DFT results

According to HSE06 on r²SCAN+rVV10 geometries, an isolated slab with 3 metal-atom layers built from bulk ferroelectric Pca21 HfO2 in the (101) orientation (polar axis [001], no adsorbates, faces labeled by the initial (as-cut) polarization direction) (remark: not checked against measurements; the film left that phase as it relaxed, and what it became depends on the search) has a surface excess energy per unit area relative to the parent crystal, averaged over both sides of 1.572 J m-2, a ΔE vs. bulk monoclinic (P21/c) of 1262.8 meV per cation and a vacuum level difference between the polar faces (positive minus negative) of 0.00 eV.

At the r²SCAN+rVV10 level, a free-standing (101) film of 8 cation layers cut from polar orthorhombic (Pca21) ZrO2 (polar axis c, with 3 HF taken up on each face per 37 Å² cell) (remark: not checked against measurements; includes the effect of the field from its faces' net charge; it may have no barrier to the lower form; only metastable) shows a surface excess energy per unit area relative to the parent crystal and gaseous HF at 0 K, averaged over both sides of -0.610 J m-2, a relative energy (references: bulk monoclinic P21/c and free HF, 0 K) of -141.6 meV per cation, a ΔE per adsorbed HF with respect to the clean film (negative when adsorption is favored) of -2.124 eV and an E − E_min (E_min: lowest energy found for this film) of 104 meV per cation.

According to HSE06 on r²SCAN+rVV10 geometries, an isolated slab with 6 metal-atom layers built from bulk ferroelectric Pca21 Hf0.5Zr0.5O2 in the (001) orientation (each surface takes up 2 HF per 26 Å² cell, polar direction c, Hf and Zr ordered in alternate layers, face polarities refer to the film as cut) (remark: not checked against measurements; the film left that phase as it relaxed, and what it became depends on the search) has a surface excess energy per unit area relative to the parent crystal and gaseous HF at 0 K, averaged over both sides of -1.091 J m-2 and a relative energy (references: bulk monoclinic P21/c and free HF, 0 K) of -233.1 meV per cation.